- CsH2AsO4 [Fdd2]: r2SCAN + spin-orbit coupling spin splitting of the valence band 0.00 meV, spin-splitting energy ΔE (CB) 0.00 meV
- FrGaSeS [P-1]: r2SCAN+rVV10 shifted to the HSE06 gap 589 nm index of refraction with vibration direction nearly normal to (001) 2.09, n(589 nm) at 8° from the b axis 2.18, index of refraction along a at a wavelength of 589 nm 2.25
- LaAu₃Al₃ [Pmmn]: DFT (r2SCAN) volume-normalized absorption cross section of a small nanosphere in water (400–700 nm) 17 μm²/μm³, volume-normalized absorption cross section of a small nanosphere in water (700–1350 nm) 5.3 μm²/μm³
- TiSnS₃ [P2₁/m]: r2SCAN+rVV10 ε2^inter(0.5 eV) 5.9, ε2^inter(0.75 eV) 16, ε2^inter(1 eV) 15, ε2^inter(1.25 eV) 14, ε2^inter(1.5 eV) 12, ε2^inter(2 eV) 8.2
- Sr₂Ga₂S₅ [Pbca]: hybrid DFT (HSE06) calculated band gap 3.72 eV
- Al2C [P-3m1]: DFT (r2SCAN) closest Al–C contact distance 2.06 angstrom
- KPbPuCl₆ [P4₂nm]: r2SCAN+U zz component of the K electric-field-gradient tensor in its principal axis system 0.56 ×10²¹ V/m², electric field gradient asymmetry η at the potassium nucleus 0.24, abs(CQ) for K 0.819 MHz, maximum potassium nuclear quadrupole resonance (NQR) frequency 0.413 MHz, zz component of the Pb electric-field-gradient tensor in its principal axis system -4.49 ×10²¹ V/m², electric field gradient asymmetry η at the lead nucleus 0.54
- TiCo₄Zn₃ [I4/mmm]: DFT (r2SCAN) closest Co–Zn contact distance 2.48 angstrom, closest Ti–Co contact distance 2.52 angstrom
- HfZrMo₄ [F4̄3m]: DFT (r2SCAN) average Bader volume of Hf 15.2 Å3, average Bader volume of Zr 14.7 Å3, average Bader volume of Mo 19.7 Å3
- KHg₂SeBr₈ [P1̄]: hybrid DFT (HSE06) magnitude of the largest Se magnetic moment within atomic spheres 0.43 μB
- BiCdSe₂Cl [C2/m]: r2SCAN+rVV10 effective electron mass in the b direction 0.17 mₑ, electron effective mass me* along the c direction 0.34 mₑ, effective electron mass in the a direction 0.74 mₑ
- Ruddlesden-Popper NaYTiO₄ [Pbcm]: DFT (r2SCAN) electron effective mass me* along the c direction 0.61 mₑ, effective electron mass in the b direction 0.65 mₑ